{"formula": "Sc-Pd-Ga compound Sc4Pd3Ga", "sg": "R-3m", "xc": "r²SCAN", "plasma frequency [eV]": 4.44, "Fermi velocity v_F (rms) [×10⁵ m/s]": 5.33, "ρλ [×10⁻¹⁶ Ω m²]": 13.8, "lowest free-carrier plasma energy [eV]": 3.98, "highest plasma frequency ω_p in any direction [eV]": 4.66, "product of bulk resistivity and mean free path (ρ_0λ) along the optimal axis [×10⁻¹⁶ Ω m²]": 12.7}
{"formula": "yttrium bismuth telluride Y6BiTe5", "sg": "C2/m", "xc": "r2SCAN+rVV10", "plasma frequency [eV]": 4.60, "Fermi velocity v_F (rms) [×10⁵ m/s]": 6.75, "ρλ [×10⁻¹⁶ Ω m²]": 16.6, "lowest free-carrier plasma energy [eV]": 4.33, "highest plasma frequency ω_p in any direction [eV]": 4.76, "product of bulk resistivity and mean free path (ρ_0λ) along the optimal axis [×10⁻¹⁶ Ω m²]": 15.7}